First-principles data

When O-deficient site (V_O) with 2 F added, close to the a-Al2O3/a-InGaZn4O7 interface (2.2 Å into the amorphous InGaZn4O7 from interface 1) is calculated with DFT-HSE06 (remark: one site in one model; a lower structure may be missing; not checked against measurements), the E_B (bound if positive) relative to 2 separate interstitial F atoms at 7.0 Å in a-InGaZn4O7, for E_F = E_VBM(a-InGaZn4O7) is -3.33 eV and the binding energy, positive = bound, referenced to 2 separate F interstitial atoms 7.0 Å into the amorphous InGaZn4O7, at E_F = E_mid(a-InGaZn4O7) is 1.62 eV.